First-principles data

Cu3Au-type Pt3Zn by PBEsol with spin–orbit coupling → ħω_p 5.2 eV, ⟨v_F²⟩^(1/2) 0.35 ×10⁶ m/s, density of states at the Fermi level for both spins 1.23 per eV per atom, Eliashberg coupling constant λ 0.60, transport electron-phonon coupling constant 0.64, phonon energy ħω where cumulative λtr(ω) reaches λtr/2 12 meV
LaPdPb in P-62m by PBEsol with spin–orbit coupling → ħω_p 2.2 eV, ⟨v_F²⟩^(1/2) 0.37 ×10⁶ m/s, density of states at the Fermi level for both spins 0.31 per eV per atom, Eliashberg coupling constant λ 0.19, transport electron-phonon coupling constant 0.20, phonon energy ħω where cumulative λtr(ω) reaches λtr/2 9.4 meV
Zr4InSnC2 in P-6m2, no. 187 by PBEsol with spin–orbit coupling → ħω_p 3.7 eV, ⟨v_F²⟩^(1/2) 0.54 ×10⁶ m/s, density of states at the Fermi level for both spins 0.32 per eV per atom, Eliashberg coupling constant λ 0.24, transport electron-phonon coupling constant 0.25, phonon energy ħω where cumulative λtr(ω) reaches λtr/2 21 meV
Ti4GeSi7 in I212121, no. 24 by r2SCAN meta-GGA → a-axis plasma energy 5.0 eV, ωp (E ∥ b) 4.6 eV, ħω_p,c 4.9 eV